Bi4Sb2SeTe8 [Cm] by sX-LDA → calculated bandgap energy 0.6 eV
HfNbWC3 [P3m1] by HSE → calculated bandgap energy 0.0 eV
(100)-oriented GaPd2BaSb surface [P4/nmm], 9.3 Å film by GGA-PBEsol → calculated bandgap energy 0.0 eV
(100)-oriented Cd4MgS3Te2 surface [I-4m2], 6.5 Å film by HSE12s → calculated bandgap energy 2.0 eV
Al3Rh2Nb, slab cut parallel to the (110) plane, about 8 Å thick (on the ordered crystal's own axes) by HSE → calculated bandgap energy 0.0 eV
(100)-oriented IrCuS2 surface [P2/m], 5.9 Å film by r²SCAN → calculated bandgap energy 0.6 eV
(100)-oriented AgAu2 surface [Cmcm], 8.2 Å film by HSE → calculated bandgap energy 0.0 eV
Lu2CAt2 [P-3m1], sheet, 1 layer by r2SCAN+SOC → calculated bandgap energy 0.0 eV
(001)-oriented Cu5Pt6As surface [Immm], 17.6 Å film by r²SCAN → calculated bandgap energy 0.0 eV
WMoO4F4 [C2/m] by DFT-LDA → calculated bandgap energy 2.6 eV
(11-20)-oriented TlCaSbCl6 surface [P312], 3.5 Å film by mBEEF → calculated bandgap energy 2.7 eV
CuPd2V, slab cut parallel to the (110) plane, about 8 Å thick, with Au for the outermost Cu by GGA-PBEsol → calculated bandgap energy 0.0 eV
Ag6RbCsTe3S [Cm] by HSE → calculated bandgap energy 2.7 eV
AlB2NSb2 [Cm] by GGA-PBEsol → calculated bandgap energy 0.0 eV
(110)-oriented cubic K2GeF6 surface, 11.6 Å film by HSE → calculated bandgap energy 8.5 eV
(010)-oriented Sn2CaS5 surface [P-1], 12.8 Å film by HSE → calculated bandgap energy 1.8 eV